DFT results

According to PBEsol, rhombohedral ScInN₂ (space group R3̄m, #166) has an electron band mass of 0.40 m_0.
At the PBEsol level, triclinic Mg₆CdHgZn₄O₁₂ (space group P1, #1) shows an electron band mass of 0.24 m_0.
At the PBEsol level, monoclinic Sc₄InGa₂AlN₈ (space group Cm, #8) shows an electron band mass of 0.41 m_0.
According to r²SCAN+rVV10, monoclinic Bi₄Sb₄S₆TeSe₅ (space group Pm, #6) has an electron band mass of 0.20 m_0.
According to r²SCAN, monoclinic YNbO₄ (space group P2/c, #13) has an electron band mass of 1.99 m_0.
According to PBEsol, monoclinic Li₄SiGeO₆ (space group Cm, #8) has an electron band mass of 0.57 m_0.
According to LDA, an atomically thin sheet of rhombohedral ScCl₃ (space group R3̄, #148) (1L nanosheet) has an electron band mass of 1.74 m_0.
At the PBEsol level, monoclinic Ge₃Sn₂SiN₈ (space group Pm, #6) shows an electron band mass of 0.23 m_0.
According to LDA (VWN), rhombohedral MnBi₂Se₂Te₂ (space group R3̄m, #166) (remark: doubtful: the gap is so narrow that the bands may be inverted) has an electron band mass of 0.86 m_0.
At the revPBE level, monoclinic ZrHfTiGeO₈ (space group Pm, #6) shows an electron band mass of 1.64 m_0.
At the MS2 level, cubic YAl₃F₁₂ (space group Im3̄m, #229) shows an electron band mass of 0.58 m_0.
At the PBEsol level, InGaTe5 (space group I-4) (remark: doubtful) shows an electron band mass of 0.17 m_0.